Computed values

Al- and Cl-doped o-ZrO2 (Pca2₁), Al on 6.25% of cation sites and Cl on 3.12% of anion sites, 0 GPa, Zr30Al2O62Cl2 quasirandom supercell, single configuration by r2SCAN → average clamped static dielectric constant 27.2, static dielectric constant along the long a axis at fixed strain 20.2, low-frequency dielectric constant along [010], clamped cell 29.2, static k value along the polar c axis at fixed strain 32.1
RP-phase Ba4Hf3O10, (001)-oriented single-domain I4/mmm film, misfit strain um = +2%, parent RP axes ordered a ≤ b, 0 K, fixed-strain boundary conditions by r2SCAN+rVV10 with PBEsol's Born charges and ε∞ (remark: not checked against measurements; functionals give different space groups) → directionally averaged static relative permittivity εr 42.1, static relative permittivity along the film normal 20.8, static dielectric tensor component εaa 52.7, εb(0) 52.7, static relative permittivity along the c axis 20.8
t-phase Hf0.5Zr0.5O2 (P42/nmc) with 6.25% Sr (cation-site basis) and 3.12% compensating O vacancies (O-site basis), in-plane lattice fixed to the polar phase's (001) plane at +2% biaxial strain, most stable orientation of this phase, one Hf15Zr15Sr2O62 special quasirandom structure by r2SCAN (remark: the same calculation in r2SCAN+rVV10 missed its lab check; the tetragonal cell is distorted, and is tetragonal only on average) → average clamped static dielectric constant 32.2, out-of-plane static permittivity at fixed strain, fourfold axis in plane 38.4, smallest principal component of the clamped static dielectric tensor 23.1, intermediate principal static dielectric constant at constant strain 32.3, ε_max^S (static, largest principal value) 41.1
monoclinic (P21/c) HfO2 with Ho on 12.5% of the cation sites and compensating vacancies on 3.12% of the O sites, stress-free, one quasi-random Hf28Ho4O62 cell by PBEsol → average clamped static dielectric constant 18.0, smallest principal component of the clamped static dielectric tensor 15.5, intermediate principal static dielectric constant at constant strain 18.4, ε_max^S (static, largest principal value) 20.1
vacancy-compensated Pr-doped Pca2₁ Hf0.5Zr0.5O2, Pr on 6.25% of cation sites and vacancies on 1.56% of O sites, 0 GPa, Hf15Zr15Pr2O63 quasirandom supercell, single configuration by HSE06 → average clamped static dielectric constant 23.5, static dielectric constant along the long a axis at fixed strain 20.4, low-frequency dielectric constant along [010], clamped cell 24.6, static k value along the polar c axis at fixed strain 25.5
tetragonal P42/nmc Hf0.5Zr0.5O2 with La substituting 6.25% of the cation sites and H substituting 3.12% of the anion sites, 0 GPa, Hf15Zr15La2O62H2 quasirandom supercell, single configuration by PBEsol (remark: the same calculation in r2SCAN+rVV10 missed its lab check; linear only in small fields) → average clamped static dielectric constant 63.9, smallest principal component of the clamped static dielectric tensor 22.0, intermediate principal static dielectric constant at constant strain 68.4, ε_max^S (static, largest principal value) 101.3
RP-phase Sr5Ti4O13 with 1 Ba_Sr per 2 f.u., stress-free, space group C2, the ideal Ruddlesden-Popper cell's axes a ≤ b, single domain at 0 K and fixed strain by LDA (remark: the same calculation in r2SCAN+rVV10 missed its lab check; a very soft mode makes the permittivity uncertain along one axis; functionals disagree over twofold along one direction; functionals disagree on whether it's polar) → directionally averaged static relative permittivity εr 305, static dielectric tensor component εaa 422, εb(0) 447, static relative permittivity along the c axis 45.8
tetragonal P42/nmc phase of HfO2 in which yttrium replaces 6.25% of the cations, filling consecutive cation planes normal to the polar phase's b axis one at a time, and 1.56% of the oxygen atoms are removed for charge balance, Hf30Y2O63 supercell, zero stress by PBEsol (remark: the same calculation in r2SCAN+rVV10 missed its lab check; the tetragonal cell is distorted, and is tetragonal only on average; the cell is held, and may deform if free; functionals disagree widely; the atoms moved further after the cell was relaxed, which leaves some stress) → average clamped static dielectric constant 44.3, smallest principal component of the clamped static dielectric tensor 22.0, intermediate principal static dielectric constant at constant strain 49.1, ε_max^S (static, largest principal value) 61.9
monoclinic (P21/c) ZrO2 with V on 6.25% of cation sites and N on 3.12% of anion sites, 0 GPa, Zr30V2O62N2 quasirandom supercell, single configuration by r2SCAN → average clamped static dielectric constant 21.0, smallest principal component of the clamped static dielectric tensor 18.0, intermediate principal static dielectric constant at constant strain 22.5, ε_max^S (static, largest principal value) 22.6
t-phase ZrO2 (P42/nmc) with 18.8% Ho (cation-site basis) and 4.69% compensating O vacancies (O-site basis), 0 GPa, Zr26Ho6O61 quasirandom supercell, single configuration by PBEsol (remark: the same calculation in r2SCAN+rVV10 missed its lab check; the tetragonal cell is distorted, and is tetragonal only on average; nearer to cubic than to tetragonal) → average clamped static dielectric constant 35.3, smallest principal component of the clamped static dielectric tensor 33.0, intermediate principal static dielectric constant at constant strain 35.4, ε_max^S (static, largest principal value) 37.4
cell of 16 SrO formula units in the NaCl structure with 2 Be substituting for Sr, one stress-free quasi-random supercell, space group: P-1, pseudocubic axes: a ≤ b ≤ c, single domain, temperature: 0 K, strain: fixed by LDA (remark: the same calculation in r2SCAN+rVV10 missed its lab check) → directionally averaged static relative permittivity εr 14.7, static dielectric tensor component εaa 14.5, εb(0) 14.3, static relative permittivity along the c axis 15.3
monoclinic (P21/c) Hf0.5Zr0.5O2 with Pr on 18.8% of the cation sites and compensating vacancies on 4.69% of the O sites, stress-free, one quasi-random Hf13Zr13Pr6O61 cell by PBEsol → average clamped static dielectric constant 20.1, smallest principal component of the clamped static dielectric tensor 17.4, intermediate principal static dielectric constant at constant strain 20.4, ε_max^S (static, largest principal value) 22.5